{"formula": "Ir(111) on Li2O(110) (antifluorite structure)", "xc": "r2SCAN+rVV10 with HSE06 band edges", "electron injection barrier [eV]": 4.18}
{"formula": "ReSi deposited on Si(110), with Sr segregated at the interface", "xc": "r2SCAN with HSE06 band edges", "remark": "this method failed its lab check", "electron injection barrier [eV]": 0.40, "hole injection barrier [eV]": 0.72}
{"formula": "ZrNi deposited on 4H-SiC(0001)", "xc": "r2SCAN with HSE06 band edges", "remark": "this method failed its lab check", "electron injection barrier [eV]": 0.97, "hole injection barrier [eV]": 2.16}
{"formula": "Mg(0001)/V2Se9(110) contact", "xc": "r2SCAN+rVV10 with HSE06 band edges", "remark": "this method failed a lab check: a barrier's change between two metals on one substrate", "electron injection barrier [eV]": 0.56, "hole injection barrier [eV]": 0.97}